First-principles data

At the rigid-ion Morse (force field) level, BaSr3Sn2O8 (Amm2) (remark: doubtful: the cell and its end members may not have kept one structure) shows an energy of mixing from Ba2SnO4 and Sr2SnO4 in the I4/mmm structure of 6.589 meV/atom.

According to DFT-r2SCAN, BaSrSnO4 (Cmcm) has an energy of mixing from Ba2SnO4 and Sr2SnO4 in the I4/mmm structure of 13.43 meV/atom.

At the DFT-HSE06 level, orthorhombic Ba3SrSn2O8 (Amm2) shows an energy of mixing from Ba2SnO4 and Sr2SnO4 in the I4/mmm structure of 7.678 meV/atom.